With DFT (r2SCAN), we obtain for orthorhombic CuAg5 in Cmmm a V/N of 16 A^3/atom.